Relaxed structures from a DFT study of F at the Σ13 (510)[001] symmetric tilt grain boundary in bcc W

They can include metastable forms and reference structures, such as a clean host or a free molecule. Learned potentials proposed many of the starting structures, and made any amorphous part.

A bicrystal and its third vector (FW126), relaxed in r2SCAN:
127
Lattice="4.7535 8.0794 0.003 -4.7535 8.0794 0.0029 0.0003 0.0097 26.8057" pbc="T T T"
W -0.791 2.783 0.007
W -0.792 6 0
W -2.376 10.863 0.013
W 0.793 10.869 0.01
W -2.375 7.827 1.283
W 0.793 7.825 1.286
W 3.962 7.827 1.283
W -2.376 4.609 1.623
W 0.793 4.608 1.625
W -0.791 12.688 1.626
W 0.793 1.619 2.248
W -0.791 9.698 2.249
W 2.377 9.698 2.249
W -0.792 6.504 3.002
W 2.378 6.504 2.999
W 0.793 14.584 3.004
W -0.792 3.417 3.503
W -2.375 11.496 3.509
W 0.793 11.496 3.509
W -2.376 8.413 4.219
W 0.793 8.412 4.216
W 3.962 8.413 4.216
W -2.376 5.27 4.789
W 0.793 5.268 4.786
W -0.791 13.349 4.792
W 0.793 2.18 5.396
W -0.792 10.261 5.4
W 2.379 10.261 5.4
W -3.96 7.146 6.045
W -0.793 7.148 6.044
W 2.38 7.148 6.041
W -0.792 4.035 6.655
W -2.375 12.114 6.655
W 0.793 12.115 6.661
W -2.378 9.013 7.288
W 0.793 9.015 7.281
W 3.965 9.013 7.285
W -2.381 5.896 7.905
W 0.793 5.895 7.883
W -0.786 13.975 7.908
W 0.793 2.792 8.514
W -0.788 10.875 8.532
W 2.375 10.875 8.532
W -3.96 7.749 9.122
W -0.792 7.755 9.108
W 2.379 7.755 9.105
W -0.802 4.647 9.766
W 2.389 4.647 9.763
W 0.793 12.735 9.811
W -0.786 1.564 10.357
W -2.38 9.644 10.363
W 0.793 9.664 10.367
W 0.793 6.526 10.894
W -2.371 6.459 11.047
W -0.796 14.539 11.05
W 0.793 3.413 11.626
W -0.787 11.567 11.72
W 2.374 11.567 11.72
W -3.96 8.304 12.115
W -0.816 8.334 12.099
W 2.403 8.334 12.099
F 0.793 5.411 12.691
W -0.782 2.135 13.4
W -2.384 10.214 13.406
W 0.794 10.187 13.401
W 0.794 13.548 13.456
W -1.224 5.43 13.695
W 2.811 5.429 13.692
W -3.96 8.374 14.711
W -0.783 8.359 14.707
W 2.37 8.36 14.707
W -0.771 11.568 15.1
W 2.358 11.568 15.1
W 0.794 3.476 15.151
W -2.401 6.505 15.782
W 0.794 6.509 15.798
W -0.765 14.585 15.785
W -0.786 1.59 16.45
W -2.38 9.669 16.456
W 0.794 9.673 16.458
W -0.794 4.681 16.999
W 2.381 4.681 16.996
W 0.794 12.75 17.015
W -3.96 7.776 17.704
W -0.785 7.778 17.693
W 2.373 7.778 17.69
W 0.794 2.826 18.277
W -0.793 10.9 18.274
W 2.38 10.9 18.274
W -2.374 5.919 18.896
W 0.794 5.914 18.895
W -0.792 13.999 18.899
W -2.376 9.038 19.526
W 0.794 9.036 19.524
W 3.963 9.038 19.523
W -0.79 4.059 20.146
W 2.377 4.059 20.143
W 0.794 12.138 20.145
W -3.96 7.167 20.762
W -0.791 7.167 20.76
W 2.378 7.167 20.757
W 0.794 2.203 21.405
W -0.79 10.284 21.406
W 2.378 10.284 21.406
W -2.375 5.293 22.011
W 0.794 5.291 22.012
W -0.791 13.372 22.014
W -2.374 8.435 22.592
W 0.794 8.433 22.588
W 3.962 8.435 22.589
W -0.79 3.439 23.294
W -2.376 11.518 23.3
W 0.794 11.517 23.296
W -0.79 6.528 23.804
W 2.378 6.528 23.802
W 0.794 14.606 23.806
W 0.794 1.641 24.55
W -0.791 9.721 24.55
W 2.378 9.721 24.55
W -2.375 4.627 25.176
W 0.794 4.628 25.178
W -0.791 12.706 25.179
W -2.375 7.853 25.516
W 0.794 7.851 25.519
W 3.962 7.853 25.516
W 2.379 6.01 26.802
W 0.794 14.093 26.806
